Calculated properties

SrNbO2N (space group Ima2), holes; HSE06+SOC; S at carrier concentration 1e+18 cm⁻³ and T = 300 K: 666 μV/K; S at carrier concentration 1e+19 cm⁻³ and T = 300 K: 468 μV/K; S at carrier concentration 1e+20 cm⁻³ and T = 300 K: 273 μV/K; S at carrier concentration 1e+21 cm⁻³ and T = 300 K: 104 μV/K
M-type lutetium tantalate (space group #15), temperature: 300 K; DFT-r2SCAN; third- to second-order force ratio F3/F2 in percent at classical thermal displacements: 14; four-phonon percentage of the total scattering rate of heat-carrying phonons: 5; percentage of lattice thermal conductivity from wave-like tunnelling: 7
FeHfSbO6 (space group #102); r2SCAN+U (remark: without LO-TO splitting); maximum zone-center phonon frequency (no LO-TO splitting): 796 cm⁻¹
MgZrIrIn (space group #216); DFT-r2SCAN; lattice vibrational free energy at 50 K: 31 meV per atom; lattice vibrational free energy at 100 K: 27 meV per atom; lattice vibrational free energy at 200 K: 8 meV per atom; lattice vibrational free energy at 298 K: -22 meV per atom; lattice vibrational free energy at 600 K: -158 meV per atom; lattice vibrational free energy at 1000 K: -396 meV per atom
iron trigallide (space group #136), electron transport; r2SCAN+SOC (remark: The undoped crystal's own electrons and holes change the coefficient by 10 μV/K or more up to 10¹⁹ per cm³ at 600 K and up to 10²⁰ at 900 K, and the second set's often at heavier doping and lower temperature too. Those values hang on the gap, and on giving electrons and holes the same relaxation time. HSE06 gives these bands a gap of 0.94 eV); peak relaxation-time-normalized power factor at 300 K with S at least 100 μV K⁻¹ in absolute value: 9.8 ×10¹⁰ W/(m K² s)
sodium telluride (space group #225); r2SCAN+rVV10; theoretical direct gap Eg^dir: 2.64 eV; theoretical band-gap energy (incl. SOC): 2.40 eV
Ba2LaAg5S6 (space group C2/m); DFT-r2SCAN (remark: without LO-TO splitting); maximum zone-center phonon frequency (no LO-TO splitting): 317 cm⁻¹
beta-barium metaphosphate; DFT-r2SCAN; electron Fröhlich parameter αe: 3.27; polaron binding energy for electrons: 154 meV; polaron effective mass m*p (electron): 0.99 m_e; Fröhlich coupling constant α for holes: 11.5; mean energy of the longitudinal polar phonons: 45 meV